formula & symmetry & case & experimental value & functional & remark & formation energy from the elements [eV/atom] \\
\hline
pyrite-type palladium diantimonide & - & - & - & DFT (PBEsol) & - & -0.4 \\
α-vanadium pentoxide & No. 59 & - & formation enthalpy -370.6 kcal/mol, or -2.296 eV/atom (298.15 K) & DFT (PBE) & doubtful: it includes the strain energy of another functional's geometry & -2.3 \\
Zn₂SSe & No. 160 & - & - & MACE-MPA-0 (machine-learned potential) & - & -0.8 \\
YScO₃ & No. 155 & - & - & MACE-MPA-0+D3(BJ) (machine-learned potential) & - & -3.7 \\
C40 tantalum disilicide & No. 180 & - & formation enthalpy -116.8 kJ/mol & DFT (PBE) & - & -0.5 \\
V₂ZrHfTe₈ & No. 10 & - & - & LAK & doubtful: it includes the strain energy of another functional's geometry & -0.5 \\
Al₃Lu & No. 194 & - & - & r2SCAN+rVV10 & doubtful: it includes the strain energy of another functional's geometry & -0.4 \\
CdNiPt₂ & No. 12 & - & - & DFT-LDA & - & -0.1 \\
Nb₂LiNaBr₁₂ & No. 7 & nanosheet, layer number N = 1 & - & r2SCAN+D3(BJ)-ATM+SOC & doubtful: it includes the strain energy of another functional's geometry & -1.4 \\
AlGaO₃ & No. 161 & - & - & DFT (PBE) & doubtful: it includes the strain energy of another functional's geometry & -2.4 \\
GaHgScO₄ & No. 160 & - & - & DFT (PBE) & doubtful: it includes the strain energy of another functional's geometry & -2.0 \\
Cd₂P₃Cl & No. 15 & - & - & DFT (PBEsol) & - & -0.4 \\
HfSiC2 & R3m & - & - & MACE-MPA-0+D3(BJ) (machine-learned potential) & - & 0.1 \\
CaCu5-type Cu₅La & - & - & formation enthalpy -75.7 kJ/mol (298 K) & DFT-LDA & - & -0.1 \\
rock-salt KCl & Fm-3m & - & formation enthalpy -436.7 kJ/mol, or -2.263 eV/atom (sylvite, 298 K) & PBE+D3(BJ) & doubtful: it includes the strain energy of another functional's geometry & -2.1 \\
LiSbSe₂ & No. 11 & - & - & PW91 & - & -0.6 \\
copper(II) selenide & No. 59 & - & CuSe (P63/mmc): formation enthalpy -39.5 kJ/mol (298 K) & PBE+D3(BJ) & - & 0.0 \\
IrCo2 & Immm & - & - & SevenNet-l3i5 (machine-learned potential) & - & 0.0 \\
Sn₆Ge₃Si₅ & No. 8 & - & - & r2SCAN meta-GGA & - & 0.1 \\
HfZr2NbN4 & P-6m2 & - & - & DFT (PBE) & doubtful: it includes the strain energy of another functional's geometry & -1.7 \\
PdNiSi2 & P21 & - & - & MACE-MPA-0 (machine-learned potential) & - & -0.4 \\
BiMg₂Sb₃O₁₂ & No. 35 & - & - & r2SCAN+D3(BJ) & - & -1.9 \\
TiHfGe₂Si₂ & No. 22 & - & - & MACE-MPA-0 (machine-learned potential) & - & -0.4 \\
CuAl & No. 187 & - & CuAl (C2/m): formation enthalpy -9.5 kcal/mol (298 K) & r2SCAN meta-GGA & - & -0.1 \\